[optB88-vdW] monoclinic Sn5Ge4Si3 (space group Cm, No. 8), neutral Si-on-Sn antisite (next to 1 Ge, 1 Si and 2 Sn), 36-atom supercell: density of states within about 0.4 eV of the Fermi energy = 0.128 states/eV per atom
[HSE03] orthorhombic Hf2Nb3MoN6 (space group Amm2, No. 38): computed band gap E_g = 0.00 eV
[SCAN+rVV10] rhombohedral Ca2HgI4 (space group R-3m, No. 166), two-dimensional (2D) nanosheet, 1-layer: conduction-band effective mass = 0.62 mₑ
[MACE-MPA-0 (machine-learned potential)] tetragonal Mg4FeRh5 (space group P4/mmm, No. 123): bulk elastic modulus = 124 GPa